## a-La2Si2O7, reaction La-O + H2 → La-H + H-O of one molecule with one La-O bond, at one 2.43 Å bond picked as typical, with the attacked La bonded to 8 O, and the leaving O to 1 Si and 2 La at angles of 108° and 157° to the bond, in the product
r2SCAN+rVV10 results
remark: a learned potential made the glass; other bonds change too; the attacked bond doesn't fully break
interatomic distance from the attacked La center to the leaving-group O: 2.70 Å
interatomic distance from the attacked La center to the attacking H of the reacting molecule: 2.10 Å
distance of the transferred hydrogen from the incoming molecule's attacking hydrogen: 2.11 Å
r(leaving O···transferred H): 1.00 Å